Within DFT (PBEsol), N_P (site 3 of 3) in Ga8P6AsSb (Amm2) (doped with 5.56% nitrogen) is found to have a theoretical occupied-unoccupied gap of 0.123 eV.

Within DFT (PBEsol), Sn substituting for Fe in Rb3FeO3 (C2/m) (1 in 6) is found to have a theoretical occupied-unoccupied gap of 0.417 eV.

Sb_Se (site 3 of 5) in Cd3Hg2Se5 (Cm) (1 of 15 replaced) was studied in r2SCAN meta-GGA, where its theoretical occupied-unoccupied gap equals 0.000 eV.

Neutral Va_Ge (site 3 of 5) in Si8CGe7 (Pmm2) (32-atom simulation cell) was studied in GFN1-xTB (tight binding), where its theoretical occupied-unoccupied gap equals 0.000 eV.